crystal; case; functional; remark; energetically favored charge state with the Fermi level at the top of the valence band of amorphous In₃GaZn₂O₈ [e]; stable charge state with the Fermi level at the conduction band minimum of a-In₃GaZn₂O₈ [e]
Hf-site In near the a-HfO₂/a-In₃GaZn₂O₈ interface; 0.7 Å into the amorphous HfO2 from interface 2, at a site bonded to 8 O; HSE06; "one site in one model; shallow levels aren't counted; includes a wider rearrangement of the stack"; 1; -1